First-principles data

Calculations on a neutral Ag vacancy in W3Ag in P2/m (24-atom cell, Ag-rich) with GGA-PBE yield a defect formation enthalpy ΔHf of 0.88 eV.
Calculations on a neutral silicon interstitial in Si₁₃C₃ in Pm (32-atom cell, Si-rich) with PET-OMat-S (machine-learned potential) yield a defect formation enthalpy ΔHf of 2.62 eV.
With GGA-PBE, we obtain for a neutral nitrogen vacancy defect (next to 6 Mo) in Mo₃TiN₄ in P6̄m2 (under +1.5% of biaxial strain in the (0001) plane, 32-atom cell, from the pure elements) a defect formation enthalpy ΔHf of 1.57 eV.
Calculations on a neutral selenium vacancy in Se in P3₁21 (27-atom cell, from the pure elements) with PBE+D3(BJ) yield a defect formation enthalpy ΔHf of 1.30 eV.
With GGA-PBE, we obtain for a neutral phosphorus interstitial in GaP in C2/m (under -1% of biaxial strain in the (11-20) plane, 36-atom cell, Ga-rich) (remark: doubtful: it includes the strain energy of another functional's geometry) a defect formation enthalpy ΔHf of 4.04 eV.
Calculations on a neutral oxygen vacancy defect in B1 CdO (32-atom cell, O-rich) with LDA yield a defect formation enthalpy ΔHf of 3.00 eV.
With GGA-PBEsol, we obtain for a neutral tungsten vacancy defect in Ti₃WC₄ in R3̄m (32-atom cell, from the pure elements) a defect formation enthalpy ΔHf of 4.51 eV.
With LDA, we obtain for a neutral titanium vacancy defect in TiZrN in Pmn2₁ (24-atom cell, from the pure elements) a defect formation enthalpy ΔHf of 4.11 eV.
Calculations on a neutral C vacancy (site 2 of 3) in SiC in P3m1 (24-atom cell, C-rich) with r²SCAN yield a defect formation enthalpy ΔHf of 3.34 eV.
Calculations on a neutral phosphorus interstitial in NiSi₃P₄ in I4̄2m (32-atom cell, from the pure elements) with GGA-PBEsol yield a defect formation enthalpy ΔHf of 2.52 eV.
With PET-OMat-S+D3(BJ) (machine-learned potential), we obtain for a neutral Sn interstitial in ZrSn4S10 in P-3m1 (45-atom cell, from the pure elements) a defect formation enthalpy ΔHf of 0.44 eV.
Calculations on neutral hydrogen at an interstitial site in Ge (32-atom cell, from the pure elements) with LDA yield a defect formation enthalpy ΔHf of 1.41 eV.